{"compound": "diamond cubic Si", "system": "silicon-arsenic pair (Siᵢ–As_{Si}), total magnetic moment 1 μB for q = +2 and 0 μB for q = +1, metastable configuration at q = +1", "method": "HSE06 + one-dimensional multiphonon theory", "remark": "one charge is never the lowest (negative U); it has rearranged away from the named sites; the pair isn't bound at some charges; from an extrapolated curve; such values missed their lab check badly, and real capture can be far faster", "direct nonradiative multiphonon hole capture cross section at T = 300 K, initial charge state +1 [cm²]": 6.2e-17, "direct nonradiative multiphonon hole capture cross section at T = 150 K, initial charge state +1 [cm²]": 2.7e-17, "direct nonradiative multiphonon hole capture cross section at T = 450 K, initial charge state +1 [cm²]": 8e-17, "hole capture coefficient Cp at 300 K by direct multiphonon capture, initial charge state +1 [cm³/s]": 9.6e-10, "apparent activation energy Eσ for hole capture at charge +1, from the cross-section near 300 K [eV]": 0.02}
{"compound": "rutile (TiO₂)", "system": "rhodium on the titanium site (Rh_{Ti}), M_tot = 1 μ_B at q = 0, M_tot = 0 μ_B at q = -1", "method": "r²SCAN + one-dimensional multiphonon theory with HSE06 coupling", "remark": "depends on the cell's size; the host also self-traps holes; from an extrapolated curve; other routes probably dominate; such values missed their lab check badly, and real capture can be far faster", "direct nonradiative multiphonon hole capture cross section at T = 300 K, initial charge state -1 [cm²]": 5.5e-15}